DFT results

Q: What does PBEsol give for Zn$_{3}$PtSc$_{3}$Si$_{2}$(10$\bar{1}$0) in No. 189 (film 22.5 angstroms in thickness)?
A: The DOS near E$_{F}$ (about ±0.2 eV) is 0.411 states/eV per atom.

Q: What does r2SCAN+rVV10 give for a neutral W monovacancy in Ni$_{2}$W in No. 71 (27-atom supercell, Ni-rich conditions)?
A: The defect formation energy is 2.39 eV.

Task: estimate the PBEsol+D3(BJ) result for a sheet of SbSeCl in P21/m (3 layers).
Answer: E$_{vac}$ − E$_{CBM}$ 5.10 eV

Q: What does r2SCAN+SOC give for Nb$_{7}$Ta in No. 139?
A: The DOS near E$_{F}$ (about ±0.2 eV) is 1.453 states/eV per atom.